DFT results

* TaPd4Zn5 (P4/mmm): r²SCAN 5d-projected electron count per Ta site in the occupied bands 4.5, occupied Ta 5d band centre relative to E_F -2.08 eV, 4d-projected electron count per Pd site in the occupied bands 9.6, occupied Pd 4d band centre relative to E_F -3.33 eV, 3d-projected electron count per Zn site in the occupied bands 10, occupied Zn 3d band centre relative to E_F -7.45 eV
* orthorhombic PrSiP3 (Pna21): r²SCAN ΔE_f -0.82 eV per atom
* La2Pt3Zn2 (Cmcm): r²SCAN bulk modulus 105 GPa
* Hf3Ir5B2 (P4/mbm): r²SCAN bandgap calculated with spin–orbit coupling (SOC) 0.00 eV